DFT results

At the TASK level, a near-interface Ga vacancy, SiO$_2$ on the polar faces of Al$_{0.25}$Ga$_{0.75}$N (5.8 Å into the Al0.25Ga0.75N from interface 1, the metal face, (0001), of Al0.25Ga0.75N against SiO2, at a site bonded to 4 N) (remark: one site in one model; one charge is only metastable; the defect moves or rebonds away from this site; not converged with the cell's size; an unsure charge correction; the same calculation in HSE06 missed its lab check) shows a thermodynamic charge transition level ε(+4/+3) referenced to the Al$_{0.25}$Ga$_{0.75}$N valence band maximum of -0.24 eV.
According to HISS, the Se-for-N substitution at a threefold N bonded to two Ga and one Al, close to the interface between Si$_3$N$_4$ and the polar faces of Al$_{0.25}$Ga$_{0.75}$N (1.1 Å into the Al0.25Ga0.75N from interface 2, the N face, (000-1), of Al0.25Ga0.75N against Si3N4) (remark: one site in one model; a metastable level in HSE06; the carrier is trapped on other atoms nearby; the same calculation in HSE06 missed its lab check) has a thermodynamic charge transition level ε(-1/-2) referenced to the Al$_{0.25}$Ga$_{0.75}$N valence band maximum of 4.17 eV.
According to HSE, V_N defect in the interface region of Al$_2$O$_3$ on Al$_{0.25}$Ga$_{0.75}$N(0001) (0.9 Å into the Al0.25Ga0.75N from interface 2, the N face, (000-1), of Al0.25Ga0.75N against Al2O3, at a site bonded to 1 Al + 3 Ga) (remark: one site in one model; the defect moves or rebonds away from this site; includes a wider rearrangement of the stack; not converged with the cell's size; this method missed its lab check) has a thermodynamic charge transition level ε(+3/+1) referenced to the Al$_{0.25}$Ga$_{0.75}$N valence band maximum of 1.25 eV, a (+3/+1) charge transition level below the CBM of Al$_{0.25}$Ga$_{0.75}$N of 2.47 eV, an E$_t$ − E$_v$ (+3/+1), a-Al$_2$O$_3$ of 2.28 eV and a (+3/+1) charge transition level below the CBM of amorphous Al$_2$O$_3$ of 3.16 eV.